formula  space group  case  theory  remark  minimum Li–N interatomic distance in charge state +1 [Å]  minimum Li–N interatomic distance in charge state -1 [Å]
ordered Ga0.125Al0.875N  Cm, #8  lithium at an interstitial site (Li_{i}), an ordered alloy  DD-RSH-CAM  this charge state isn't settled  1.93  2.01